DFT results

Crystal & Space group & Case & Theory & Result \\
\hline
Be23Si5N22 & Pm & - & r2SCAN & K0 227 GPa \\
CoFeTe2 (100) surface & Pc & - & r2SCAN & specific surface energy 0.0 J m⁻² \\
V3NiSb5 & Fmmm & - & r²SCAN+rVV10 & total magnetic moment per atom 0.0 μB/atom \\
MgGe2VO6 & R-3 & - & r²SCAN+U & shear elastic modulus 106 GPa; tensile modulus 270 GPa \\
MoCoP4 & P2_1 & no spin & r²SCAN+rVV10 & density 5.56 g/cm³; cohesive energy of the solid 4.71 eV per atom; electronic density of states at the Fermi level N(EF) 0.163 per eV per atom \\
PtCdIn2 & Cmcm & - & r2SCAN & density 9.46 g/cm³; decomposition energy (negative if stable) 80 meV per atom; cohesive energy of the solid 3.26 eV per atom; electronic density of states at the Fermi level N(EF) 0.40 per eV per atom \\
ScCo2H & C2/m & - & r2SCAN & shear elastic modulus 51 GPa; tensile modulus 136 GPa \\
VAs2O6 & P-31m & start: HSE06 & DFT (HSE06) & bandgap of the HSE06 calculation used as input to G0W0 2.13 eV \\
ScCrTaO7 & P2_1/c & - & r²SCAN+rVV10 & heat of formation -2.8 eV per atom \\
CoPd3Cu4 & Im-3m & double counting: fixed, bands: r2scan, kelvin: 600 & r²SCAN+DMFT at 600 K with a fixed double counting & magnetic-ion character at the poorer band edge in DMFT, set to 0 if gapless or if a wide band determines the gap 0.00 % \\
BaSrRe2O6 & Fm-3m & - & HSE06 & calculated energy gap 2.5 eV \\
Y3ScP4 & C2/m & - & r2SCAN & atomic volume 22 Å³ per atom \\